DFT-r2SCAN gives SrPdCu2Ga (Imm2, orthorhombic) an imaginary part of the interband dielectric function at 3 eV of 6.9 and an imaginary part of the interband dielectric function at 5 eV of 4.5.
r2SCAN shifted to the HSE06 gap predicts that CaIrTeO6 (P-31c, trigonal) has a static index of refraction (electronic only) of 2.30, a clamped-ion dielectric permittivity ε(∞) of 5.29, a n(589 nm) of 2.39, a birefringence in the long-wavelength limit of 0.576, a 589 nm birefringence of 1.624 and a threshold energy for direct absorption of 1 per micrometer of 1.76 eV.